polar orthorhombic (Pca21) ZrO2 with Ge on 6.25% of the cation sites, stress-free, one quasi-random Zr30Ge2O64 cell, lowest unconstrained path found for polarization reversal in 32 formula units | r²SCAN+rVV10 (remark: not checked against measurements; the path passes a structure below both polar states) | ferroelectric switching barrier: 4.8 meV per formula unit
polar orthorhombic (Pca21) ZrO2 with Sr on 3.12% of the cation sites and compensating vacancies on 1.56% of the O sites, (001) film at -2% biaxial strain, one quasi-random Zr31SrO63 cell, uniform polarization reversal through the tetragonal structure | r²SCAN+rVV10 (remark: not checked against measurements) | ferroelectric switching barrier: 40.7 meV per formula unit | relative energy of the reversed state (initial state = 0, dopants not redistributed): 32.6 meV per formula unit | spontaneous polarisation along c, taken as half the switched charge: 52.7 μC/cm2
polar orthorhombic (Pca21) ZrO2 with Sc on 6.25% of the cation sites and compensating vacancies on 1.56% of the O sites, (001) film at -3% biaxial strain, one quasi-random Zr30Sc2O63 cell, uniform polarization reversal through the tetragonal structure | PBEsol (remark: not checked against measurements) | ferroelectric switching barrier: 29.4 meV per formula unit | relative energy of the reversed state (initial state = 0, dopants not redistributed): 5.1 meV per formula unit | spontaneous polarisation along c, taken as half the switched charge: 59.2 μC/cm2
ferroelectric orthorhombic (Pca2_1) ZrO2 with 1.56% uncompensated oxygen vacancies (per O site), stress-free, Zr32O63 cell, uniform polarization reversal through the tetragonal structure | r²SCAN+rVV10 (remark: not checked against measurements) | ferroelectric switching barrier: 41.3 meV per formula unit | relative energy of the reversed state (initial state = 0, dopants not redistributed): 0.1 meV per formula unit | spontaneous polarisation along c, taken as half the switched charge: 54.7 μC/cm2
Y/F co-substituted polar orthorhombic ZrO2, Y at 12.5% of the cation sublattice and F at 6.25% of the anion sublattice, stress-free, one quasi-random Zr28Y4O60F4 cell, lowest unconstrained path found for polarization reversal in 32 formula units | r2SCAN (remark: not checked against measurements) | ferroelectric switching barrier: 41.7 meV per formula unit
polar orthorhombic HfO2 whose cation sites are 6.25% Al and 3.12% Ce, with 1.56% of the O sites vacant to compensate, stress-free, one quasi-random Hf29Al2CeO63 cell, uniform polarization reversal with the polar and spacer layers swapping roles | HSE06 on r²SCAN+rVV10 geometries (remark: not checked against measurements; may be too low, as this method's own top may lie elsewhere; another path to the same state is lower) | ferroelectric switching barrier: 40.6 meV per formula unit
polar orthorhombic (Pca21) ZrO2 with La on 12.5% of the cation sites and Ta on 12.5% of the cation sites, stress-free, one quasi-random Zr24La4Ta4O64 cell, lowest unconstrained path found for polarization reversal in 32 formula units | PBEsol (remark: not checked against measurements; the polar phase is strongly distorted) | ferroelectric switching barrier: 1.5 meV per formula unit
wurtzite GaN with Mg on 33.3% of the cation sites and Nb on 16.7% of the cation sites, stress-free, one quasi-random Ga24Mg16Nb8N48 cell, lowest unconstrained path found for polarization reversal in 48 formula units | PBEsol (remark: not checked against measurements) | ferroelectric switching barrier: 53.1 meV per formula unit